First-principles data

According to DFT-r2SCAN, Sc5NiAg4 (P4/mmm) has a density of electronic states g(E) within roughly 0.2 eV on either side of the Fermi level of 0.749 states/eV per atom.
At the optB88-vdW level, Cu3Al5 (C2/m) (at 4 GPa) shows a density of electronic states g(E) within roughly 0.2 eV on either side of the Fermi level of 0.314 states/eV per atom.
At the SOGGA level, RhPdO2 (R-3m) shows a density of electronic states g(E) within roughly 0.2 eV on either side of the Fermi level of 0.163 states/eV per atom and an average Fermi velocity of 5.362 10⁵ m/s.
According to DFT-HSE06, trigonal Si2Ge3C (P3m1, #156) has a density of electronic states g(E) within roughly 0.2 eV on either side of the Fermi level of 0.059 states/eV per atom.
At the DFT-r2SCAN level, tetragonal BiCu2In2Sb (P-4m2, #115) (remark: doubtful: the k-mesh, or the interpolation on it, may be too coarse) shows a density of electronic states g(E) within roughly 0.2 eV on either side of the Fermi level of 0.469 states/eV per atom.
According to DFT-r2SCAN, tetragonal InPt5Ge (P4/mmm, #123) has a density of electronic states g(E) within roughly 0.2 eV on either side of the Fermi level of 0.434 states/eV per atom.
According to DFT-PBEsol, rhombohedral Au6Si (R-3m, #166) has a density of electronic states g(E) within roughly 0.2 eV on either side of the Fermi level of 0.289 states/eV per atom.
At the DFT-r2SCAN level, monoclinic Al2NiSe4 (C2/m, #12) (remark: not the ground state; doubtful) shows a density of electronic states g(E) within roughly 0.2 eV on either side of the Fermi level of 0.472 states/eV per atom.
At the DFT-PBEsol level, tetragonal Ga5N4P (I-4m2, #119) (using the Al5N4P cell parameters) shows a density of electronic states g(E) within roughly 0.2 eV on either side of the Fermi level of 0.045 states/eV per atom.
At the DFT-HSE06 level, trigonal barium digermanide (P-3m1, #164) shows a density of electronic states g(E) within roughly 0.2 eV on either side of the Fermi level of 0.076 states/eV per atom.
According to DFT (LDA), trigonal NiPd4Co5 (P3m1, #156) has a density of electronic states g(E) within roughly 0.2 eV on either side of the Fermi level of 1.011 states/eV per atom, a spin polarization ratio near the Fermi energy of -66.99 % and a maximum spin magnetic moment on a single atom of 1.855 μ_B.
At the DFT-r2SCAN level, cubic AlAu2Li (Fm-3m, #225) (using the ZrAu2Al cell parameters) shows a density of electronic states g(E) within roughly 0.2 eV on either side of the Fermi level of 0.285 states/eV per atom and an average Fermi velocity of 12.12 10⁵ m/s.
At the DFT (LDA) level, FePt3B4 (Pmm2) (on the lattice of FeNi3B4) shows a density of electronic states g(E) within roughly 0.2 eV on either side of the Fermi level of 0.311 states/eV per atom.
At the DFT-r2SCAN level, tetragonal Pb7Si (P-4m2, #115) (remark: doubtful) shows a density of electronic states g(E) within roughly 0.2 eV on either side of the Fermi level of 0.275 states/eV per atom.
According to MGGAC, HoCo3B2 (P6/mmm) (remark: doubtful) has a density of electronic states g(E) within roughly 0.2 eV on either side of the Fermi level of 0.936 states/eV per atom and a spin polarization ratio near the Fermi energy of -69.73 %.
At the DFT-HSE06 level, BaCuZn2 (R3m) shows a density of electronic states g(E) within roughly 0.2 eV on either side of the Fermi level of 0.448 states/eV per atom and an average Fermi velocity of 6.824 10⁵ m/s.